DFT results

Calculations on self-trapped holes (a peroxide at charge +2) in amorphous In-Ga-Zn oxide (In:Ga:Zn = 2:3:1) (Fermi level at the conduction band minimum, against the perfect film) with HISS (remark: a learned potential made the glass; not checked against measurements, and a related check on crystals missed) yield a site-to-site standard deviation of the formation energy with E$_{F}$ at the valence band maximum, q = +2 of 0.53 eV.